DFT results

When Bi2STe2 (space group P2/m) is calculated with r2SCAN+D3(BJ), the heat of formation is -0.3 eV per atom.
We ran HSE06 on LiClF$_6$ (space group R$\bar{3}$, rhombohedral) and found that its heat of formation is -1.0 eV per atom.
We ran OFR2 on Ti$_2$ZrC (space group P6$_3$/mmc, hexagonal) and found that its heat of formation is -0.5 eV per atom.
When Fe$_3$Ir$_4$Si (space group I4/mmm, tetragonal) is calculated with r2SCAN, the heat of formation is -0.3 eV per atom.
We ran r2SCAN on Ta$_7$Pt (space group I4/mmm, tetragonal) and found that its heat of formation is -0.2 eV per atom.
When Al$_6$SbAs$_5$ (space group R3, rhombohedral) is calculated with PBEsol, the heat of formation is -0.4 eV per atom.
When MgVCo$_4$Ga$_2$ (space group P4/mmm, tetragonal) is calculated with MS0 (remark: doubtful: it includes the strain energy of another functional's geometry), the heat of formation is -0.4 eV per atom.
We ran r2SCAN on Y$_4$ScSb$_5$ (space group I4/m, tetragonal) and found that its heat of formation is -1.3 eV per atom.